Compound & Symmetry & Theory & Result \\
\hline
Cr4 Cu1 In1 S8 & F$\bar{4}$3m & r²SCAN & Cu 3d orbital occupancy per atom 9.7; occupied Cu 3d band center relative to the valence band maximum -1.48 eV; In 5s orbital occupancy per atom 0.9; occupied In 5s band center relative to the valence band maximum -7.36 eV; In 5p orbital occupancy per atom 1.5; Cr 3d orbital occupancy per atom 4.7 \\
Ga2 Mg4 Sn3 & P$\bar{1}$ & r²SCAN & average atomic basin volume of magnesium from Bader analysis 7.4 Å^3; average atomic basin volume of gallium from Bader analysis 29.6 Å^3; average atomic basin volume of tin from Bader analysis 38.5 Å^3 \\
Bi1 O2 Sc2 & I4/mmm & r²SCAN & Bi 6s partial density of states at the Fermi level per eV per Bi atom 0.017; Bi 6p partial density of states at the Fermi level per eV per Bi atom 0.34; Sc 3d partial density of states at the Fermi level per eV per Sc atom 0.071; O 2p partial density of states at the Fermi level per eV per O atom 0.009 \\
Al4 Ga2 La3 & C2/m & r²SCAN & unscreened free-carrier plasma energy ħω_p 3.46 eV; smallest principal value of unscreened ħω_p 2.93 eV; first (lowest) plasmon energy 12.71 eV; solar absorptance of an opaque sample 50 %; VLT (10 nm film) 28 %; hyperbolic window width 0.00 eV \\
Cu4 In1 Mn1 & F$\bar{4}$3m & r²SCAN & logarithmic volume derivative of the magnetic moment 0.27; bulk modulus under hydrostatic loading 126 GPa \\
Al3 Au2 Sr1 & C2/m & r²SCAN & average Sr Bader charge 1.40 e; average Au Bader charge -2.67 e; average Al Bader charge 1.31 e \\
Au3 Zn4 & R$\bar{3}$m & r²SCAN & interband contribution to ε$_{2}$ at 3 eV 11; interband contribution to ε$_{2}$ at 5 eV 4.2 \\
KLuZnS3 & Cmcm & HSE06 & calculated band gap 3.73 eV \\
Cu1 F5 K1 & Immm & r²SCAN & average K Bader charge 0.92 e; average Cu Bader charge 1.81 e; average F Bader charge -0.55 e \\
Ba1 Ga1 La1 & P4/nmm & r²SCAN & density of states at the Fermi level 0.35 per eV per atom \\
Ag1 O11 P3 V2 & C2/c & r²SCAN+U & calculated band gap 1.35 eV \\
Ga1 Hf4 Pd1 & I422 & r²SCAN & interband contribution to ε$_{2}$ at 0.5 eV 92; interband contribution to ε$_{2}$ at 0.75 eV 76; interband contribution to ε$_{2}$ at 1 eV 50; interband contribution to ε$_{2}$ at 1.25 eV 42; interband contribution to ε$_{2}$ at 1.5 eV 26; interband contribution to ε$_{2}$ at 2 eV 16 \\
O6 Rb1 Sb1 W1 & Ima2 & r²SCAN shifted to the HSE06 gap & direct absorption edge (α = 1 μm⁻¹) 4.65 eV; calculated absorption onset relative to the band gap 0.25 eV; direct absorption edge (α = 10 μm⁻¹) 4.85 eV; α$_{direct}$ at λ = 589 nm 0.00 per μm; ideal solar cell efficiency for a 0.5 μm thick absorber with direct absorption only 0.0 % \\
Au1 Ga1 Mg2 Sr1 & I4mm & r²SCAN & DOS at E$_{F}$ with SOC 0.61 per eV per atom \\
C$_{4}$H$_{2}$KN$_{5}$O$_{6}$ & P2$_{1}$/c & r²SCAN + spin-orbit coupling & SOC-induced valence-band spin splitting 0.00 meV; spin-splitting parameter α of the valence band 0.00 eV Å; conduction-band spin splitting 0.00 meV; CB spin-splitting coefficient α 0.00 eV Å \\
F6 Na2 Np1 & P321 & r²SCAN+U & average Na Bader charge 0.91 e; average Np Bader charge 2.86 e; average F Bader charge -0.78 e \\
O6 Pd1 Rh2 Zn1 & Cmmm & r²SCAN & density of states at the Fermi level 0.51 per eV per atom \\
Bi1 Rb3 Se3 & P2$_{1}$3 & r²SCAN+rVV10 & average atomic basin volume of rubidium from Bader analysis 29.1 Å^3; average atomic basin volume of bismuth from Bader analysis 35.2 Å^3; average atomic basin volume of selenium from Bader analysis 44.5 Å^3 \\
F6 Ga1 In1 & P$\bar{3}$1c & r²SCAN & Ga 4p orbital occupancy per atom 0.6; occupied Ga 4p band center relative to the valence band maximum -2.70 eV; F 2p orbital occupancy per atom 5.6; occupied F 2p band center relative to the valence band maximum -1.23 eV \\
Ca1 Ga4 Ir3 & P4/mmm & r²SCAN & Ca 3d partial density of states at the Fermi level per eV per Ca atom 0.15; Ir 5d partial density of states at the Fermi level per eV per Ir atom 0.55; Ga 4s partial density of states at the Fermi level per eV per Ga atom 0.038; Ga 4p partial density of states at the Fermi level per eV per Ga atom 0.31 \\
C12H17NO4 & C2/c & r²SCAN+rVV10 & elastic modulus c$_{11}$ 18.1 GPa; elastic modulus c$_{12}$ 8.9 GPa; elastic modulus c$_{13}$ 5.8 GPa; elastic modulus c$_{22}$ 26.8 GPa; elastic modulus c$_{23}$ 33.6 GPa; elastic modulus c$_{33}$ 99.0 GPa \\
Rb2 S2 Te1 & Cmc2$_{1}$ & r²SCAN+rVV10 shifted to the HSE06 gap & refractive index n along [100] at λ = 589 nm 3.03; b-axis refractive index at 589 nm 2.03; c-axis refractive index at 589 nm 2.82 \\
Al2 Li2 S3 Se1 & C2 & r²SCAN & elastic modulus c$_{46}$ 4.6 GPa \\
Co2 Cr1 Zn1 & P4/mmm & r²SCAN & density of states at the Fermi level 0.55 per eV per atom \\